Mo diffusion along the [1-100] symmetric tilt boundary with a (11-22) boundary plane in hcp Ru was studied in RPBE (remark: the same calculation in r2SCAN missed its lab check), where its ΔE for moving the solute from its most stable bulk Ru site to the segregation site (negative = downhill) equals -0.14 eV.